formula & symmetry & case & functional & remark & result \\
\hline
cubic Sr$_6$ZrO$_8$ & Fm$\bar{3}$m & Al on the Zr site (Al$_{Zr}$) & r²SCAN with HSE06 band edges & further charges may be stable & zero-phonon line (ZPL) for electron capture at q = 0 3.65 eV; E$_{rel}$ (e⁻ capture at q = 0) 1.27 eV; mean phonon energy ħω for electron capture at q = 0 50 meV; lower bound on the Huang–Rhys factor S for electron capture in charge state 0 25.2; classical electron capture barrier ΔE$_b$ (initial charge 0) 1.13 eV; emission peak energy for radiative electron capture in charge state 0 2.39 eV \\
orthorhombic zinc selenite & Pnma & C on the O site (C$_{O}$), site 8d at 0.19 0.08 0.37 & r²SCAN with HSE06 band edges & further charges may be stable & (4+/2+) charge transition level above the VBM 1.54 eV; (4+/2+) charge transition level below the CBM 3.64 eV; (2+/0) charge transition level above the VBM 2.18 eV; (2+/0) charge transition level below the CBM 3.00 eV; acceptor ionization energy (0/1-) 2.27 eV; (0/1-) charge transition level below the CBM 2.90 eV \\
Ruddlesden-Popper dicalcium manganate(001) surface & I4$_1$/acd & top layer O, then Ca & r²SCAN+U & - & surface relaxation Δz of the outer O atoms (relative to the slab center, outward positive) 0.01 Å \\
kesterite Ag$_2$ZnGeSe$_4$ & - & Ag vacancy (V$_{Ag}$), site 2c at 0 0.5 0.25, in the growth that favours it most & r²SCAN with HSE06 band edges & - & formation energy E$_f$ of the defect with charge +1 for a Fermi level at the top of the valence band 1.16 eV; formation energy E$_f$ of the defect with charge 0 for a Fermi level at the top of the valence band 0.78 eV; formation energy E$_f$ of the defect with charge -1 for a Fermi level at the top of the valence band 0.82 eV \\